Simulation summary

We ran optB88-vdW on tetragonal Ga3AgPt4Ca2 (P-4m2, #115) and found that its D(E) averaged from about 0.4 eV below to about 0.4 eV above E_F is 0.364 states/eV per atom.

When monoclinic Hf4Zn3MgN8 (C2, #5) is calculated with PBEsol (remark: doubtful: it relaxed to a cell whose proportions differ from the given one's by over 8%), the conduction-band effective mass is 0.63 mₑ.

We ran BEEF-vdW on monoclinic Cu4Ni3(100) (C2/m, #12) (slab thickness = 4.1 Å) and found that its theoretical VBM–CBM gap is 0.0 eV.

We ran PET-OMAD-S (machine-learned potential) on trigonal AlIn5N3As3 (P31m, #157) and found that its formation energy per atom is 0.0 eV atom⁻¹.

When Rb_Ba in orthorhombic TiBaO3 (Amm2, #38) (1 out of 8) is calculated with revPBE0 (remark: doubtful), the M_tot per cell is 1 μ_B.

When Mg_Cu in orthorhombic Cu2CaO3 (Pmmn, #59) (1 out of 16) is calculated with WC, the D(E) averaged from about 0.4 eV below to about 0.4 eV above E_F is 0.295 states/eV per atom.

When orthorhombic In5Hf6Sb (Cmmm, #65) is calculated with PBEsol, the B_0 is 107 GPa.

When monoclinic MoTa2Zr2C5 (C2/m, #12) is calculated with r2SCAN+SOC, the D(E) averaged from about 0.4 eV below to about 0.4 eV above E_F is 0.276 states/eV per atom.

When orthorhombic In6OsFe (Pmn2_1, #31) is calculated with PBEsol (remark: doubtful: the gap is so narrow that the bands may be inverted), the conduction-band effective mass is 0.70 mₑ.

We ran PBEsol on In substituting for Sn in SnGe11 (R3) (1 in 4) and found that its energy of substitution is 0.4 eV.

We ran r²SCAN on tetragonal WGe2(101) (I4/mmm, #139) (slab thickness = 12.3 Å) and found that its E_surf is 1.5 J m-2.

When As substituting for Si in MgCu2SiS4 (Pmn21) (1 in 4) is calculated with mBJ, the M_tot per cell is 1 μ_B and the maximum atom-resolved spin moment is 0.152 μ_B.

We ran PBEsol on monoclinic Au2Y3Ge4 (C2/m, #12) and found that its D(E) averaged from about 0.2 eV below to about 0.2 eV above E_F is 0.363 states/eV per atom.

When trigonal AgYS2(11-20) (P3m1, #156) (slab thickness = 10.0 Å) is calculated with HSE06, the theoretical VBM–CBM gap is 3.2 eV.

We ran r²SCAN on La_i^0 in tetragonal Pt4MnLa2Si3 (P-4m2, #115) (supercell of 30 atoms) (remark: not the ground state; doubtful: this method may have relaxed the cell to another structure than the given one) and found that its D(E) averaged from about 0.4 eV below to about 0.4 eV above E_F is 0.432 states/eV per atom, its spin polarization P close to the Fermi level is -10.89 %, its M_tot per cell is 12.62 μ_B and its maximum atom-resolved spin moment is 3.983 μ_B.

We ran HSE06 on tetragonal TlCd2AgS4 (I-42m, #121) and found that its conduction-band effective mass is 0.14 mₑ.

When tetragonal Cd4MgO5(110) (I4/mmm, #139) (slab thickness = 6.9 Å) is calculated with SevenNet-0 (machine-learned potential), the E_surf is 0.5 J m-2.

We ran r²SCAN on tetragonal Al2ZnPtCa(100) (I4mm, #107) (slab thickness = 8.2 Å) and found that its D(E) averaged from about 0.2 eV below to about 0.2 eV above E_F is 0.582 states/eV per atom.

When tetragonal SrTe2 (I4/mcm, #140) is calculated with M08-SO, the theoretical widest gap in the density of states around E_F is 3.120 eV and the theoretical electronic gap between occupied and empty levels is 3.120 eV.

When Pd_Zn^0 (4-fold site) in tetragonal Ga4Zn3PdBa2 (P-4m2, #115) (supercell of 30 atoms) is calculated with r2SCAN+SOC, the D(E) averaged from about 0.4 eV below to about 0.4 eV above E_F is 0.447 states/eV per atom.

When a (100) film of NbNi8 (about 11 Å thick ({110} on the underlying cubic axes), with Co for the outermost Ni) is calculated with r²SCAN, the theoretical VBM–CBM gap is 0.0 eV.

When a neutral P vacancy (next to 3 B and 1 Ga) in Ga2BP3 (P3m1) (24-atom cell) is calculated with DD-RSH-CAM, the theoretical widest gap in the density of states around E_F is 0.880 eV, the theoretical electronic gap between occupied and empty levels is 0.880 eV, the M_tot per cell is 1 μ_B and the maximum atom-resolved spin moment is 0.288 μ_B.

We ran r²SCAN on v_C^0 (next to 4 Hf and 2 V) in triclinic TaHf4VC6 (P1, #1) (supercell of 36 atoms) and found that its average outward displacement of the defect's nearest neighbors is 0.137 Å and its maximum host-atom displacement Δr_max is 0.250 Å.

When Ba2Bi3SbO8 (Cm) is calculated with HSE06+D3(BJ) (remark: doubtful: it includes the strain energy of another functional's geometry), the enthalpy of mixing ΔH_mix from the C2/m end members BaBi2O4 and BaSb2O4 is 1.245 meV/atom.

We ran r²SCAN on Sn substituting for Ge (site 7 of 7) in Ge7Si5C2 (R3m) (1 in 21) and found that its a is 3.756 Å, its lattice constant c is 65.00 Å, its mean nearest-neighbor distance d_NN of the dopant site is 2.205 Å and its change in average atomic volume is 1.378 %.

When H_i^0 in tetragonal PtCo2FeN (P4/mmm, #123) (supercell of 30 atoms) is calculated with optPBE-vdW, the D(E) averaged from about 0.4 eV below to about 0.4 eV above E_F is 0.937 states/eV per atom, the spin polarization P close to the Fermi level is -57.36 %, the M_tot per cell is 35.45 μ_B and the maximum atom-resolved spin moment is 2.660 μ_B.

We ran r²SCAN on Se_Br in trigonal CsGeBiBr6 (P312, #149) (1 out of 18) (remark: doubtful: it includes the strain energy of another functional's geometry) and found that its energy of substitution is 1.7 eV.

We ran PBEsol on monoclinic Ti3NbO8 (Cm, #8) and found that its D(E) averaged from about 0.4 eV below to about 0.4 eV above E_F is 0.538 states/eV per atom.

We ran PBEsol on Li3PO4 (I-42m) and found that its VRH shear modulus G is 44.23 GPa, its Hill Young's modulus E_H is 111.5 GPa, its c11 is 122.0 GPa, its c12 is 47.74 GPa, its c13 is 62.66 GPa and its c33 is 109.7 GPa.

When Sr3Zn11 (C2/m) is calculated with HSE06, the D(E) averaged from about 0.4 eV below to about 0.4 eV above E_F is 0.334 states/eV per atom.

We ran HSE06 on trigonal Ni3CoFe2(11-20) (P-3m1, #164) (slab thickness = 6.2 Å) (remark: doubtful: the cells may be in different spin or electronic states, so their differences needn't come from the stated change) and found that its D(E) averaged from about 0.2 eV below to about 0.2 eV above E_F is 0.225 states/eV per atom, its spin polarization P close to the Fermi level is 13.35 % and its maximum atom-resolved spin moment is 3.414 μ_B.

When Ca substituting for Cu in SrCu2O3 (Cmmm) (1 in 12) is calculated with PET-OMAD-S (machine-learned potential), the energy of substitution is -3.9 eV.